Simulation summary

Crystal & Space group & Theory & Formation energy [eV atom⁻¹] \\
\hline
Al$_3$Ni$_2$Pd & P4/mmm & r2SCAN meta-GGA & -0.74 \\